First-principles data

According to r2SCAN+rVV10, the reaction SiH3* → SiH2* + H* (further dissociation; following SiH3(NiPr2) → SiH3* + NiPr2*; the grafted Si is bonded to one N of the surface) on bare β-Si3N4(0001) (cell area 1.50 nm²) (remark: not checked against measurements) has a reaction energy of 0.39 eV and a reaction energy (to the product, at the best site found) of -1.01 eV.
According to rev-vdW-DF2//r2SCAN+rVV10, the reaction Pt(MeCp)Me3 → Pt(MeCp)Me2* + Me* (dissociative adsorption) on adsorbate-free W(110) (1.13 nm² supercell) (remark: not checked against measurements) has a reaction energy (from the separated reactants to the product) of -5.13 eV.
According to rev-vdW-DF2, the reaction Ru(EtCp)(dmpd)* + O* → Ru(dmpd)* + cyclo[C(CH2CH3)CHCH(O)CHCH]* on Ru(10-11) (dmpd: 2,4-dimethylpentadienyl) (remark: this method puts whole depositions too far uphill) has a reaction energy (each species adsorbed separately) of -2.24 eV.
According to RPBE//rev-vdW-DF2, splitting of CHCHCHCC* into C2H2* + CHCC* on the mixed hafnium/nitrogen-terminated HfN(100) surface (remark: not checked against measurements) has a reaction energy (each species adsorbed separately) of 0.85 eV.
According to optB88-vdW//rev-vdW-DF2, the bond scission of adsorbed CHCHCCHO that gives CHCHCCO* and H* on iridium (100) (remark: not checked against measurements) has a reaction energy (each species adsorbed separately) of 0.10 eV.
At the RPBE//rev-vdW-DF2 level, Al–F bond cleavage in Al(N(CH3)2)F* to give Al(N(CH3)2)* and F* on Al-terminated NiAl(100) (remark: this method puts whole depositions too far uphill) shows a reaction energy (each species adsorbed separately) of 0.08 eV.
At the PBE0-D3(BJ) on r2SCAN+rVV10 geometries level, the reaction Ge-Ge + NH3 → Ge-NH2 + H-Ge of one molecule with one Ge-Ge bond in a-GeSe (minimum from a search over such bonds) (remark: the same calculation in r2SCAN+rVV10 missed its lab check on reaction energies; a learned potential made the glass) shows a reaction energy (from the free gas and the empty glass, negative if favourable) of 0.29 eV.
At the rev-vdW-DF2 level, the dissociation of adsorbed N2O into adsorbed NO and N on CH2CHCH2-precovered Rh(111) (3.0 CH2CHCH2 per nm²) (supercell area of 1.01 nm²) (remark: not checked against measurements) shows a reaction energy (each species adsorbed separately) of -1.80 eV.
According to rev-vdW-DF2//r2SCAN+rVV10, the reaction CH3* + H* → CH4(g) (recombinative desorption) at facing atoms of two dimer rows (Ge-CH3 and Sn-H) on Ge(001)-(2×1):H surface, apart from the reacting sites (2.56 nm² supercell) (remark: not checked against measurements) has a reaction energy (to the separated products) of 0.83 eV, a reaction energy (to the adsorbed products, before desorption) of 0.70 eV and a desorption energy of the gaseous product of 0.13 eV.
According to rev-vdW-DF2//r2SCAN+rVV10, the ligand transfer F* + HCOOH → HCOO* + HF, which hands HCOO to a top Zr atom (originally bonded to 5 F and 3 O) on fluorinated m-ZrO2(-111) with 18.0 F/nm² (1.33 nm² supercell) (remark: not checked against measurements; the product has a lower form; the starting site has a lower form; the surface is metastable, as it has a lower form) has a reaction energy (from the separated reactants to the separated products) of 0.30 eV and a desorption energy of the gaseous product of 0.49 eV.
At the r2SCAN+rVV10//rev-vdW-DF2 level, the reaction Ti(N(CH3)2)2Cl2* → Ti(N(CH3)2)2Cl* + Cl* on Si/Ti-terminated Ti5Si3(0001) (remark: this method puts whole depositions too far uphill; run without spin, with rev-vdW-DF2's change with spin added; the program warned about an electronic state) shows a reaction energy (each species adsorbed separately) of -1.36 eV.
According to r2SCAN+rVV10//rev-vdW-DF2, the reaction Al(CH3)3* → Al(CH3)2* + CH3* on Al-terminated γ-TiAl(110) precovered with 17.5 F per nm² (supercell area of 1.37 nm²) (remark: this method puts whole depositions too far uphill; the surface itself rearranges; an adsorbed state may be short-lived; the layer rearranges into a lower form than its reference; the layer has a lower arrangement that the search missed; the search may have missed a lower arrangement of the layer; may include a further rebuilding of the surface; the slab's lower magnetic state isn't used) has a reaction energy (each species adsorbed separately) of -1.34 eV.
At the r2SCAN+rVV10//rev-vdW-DF2 level, the reaction SiH2Cl2* → SiH2Cl* + Cl* on Si-terminated NbSi2(10-12) precovered with 6.5 Br per nm² (1.53 nm² cell) (remark: not checked against measurements; the surface itself rearranges; an adsorbed state may be short-lived) shows a reaction energy (each species adsorbed separately) of 0.55 eV.
According to PBE0-D3(BJ) on r2SCAN+rVV10 geometries, the reaction C=C + NH3 → C(NH2)-CH of one molecule with one C=C bond in hydrogenated amorphous carbon (a-C:H) with 36% H (modelled as C96H54) (at one 1.35 Å bond picked for a low transition state and for a low product, with the attacked C bonded to 1 H and 2 C, and the double bond's other C to 1 H and 2 C at angles of 118° and 126° to the bond) (remark: the same calculation in r2SCAN+rVV10 missed its lab check on reaction energies; the glass is a bond-switching model) has a reaction energy (from the free gas and the empty glass, negative if favourable) of -1.09 eV.
According to r2SCAN+rVV10//rev-vdW-DF2, the surface reaction CH3NH2* → CH3* + NH2* on tetragonal MoSi2(110) (Mo/Si termination) (remark: not checked against measurements) has a reaction energy (each species adsorbed separately) of -0.19 eV.
According to rev-vdW-DF2, the reaction AlH2(N(CH3)3)* → AlH2* + N(CH3)3* on Al/Cu-terminated θ-CuAl2(101) (remark: this method puts whole depositions too far uphill) has a reaction energy (each species adsorbed separately) of 0.15 eV.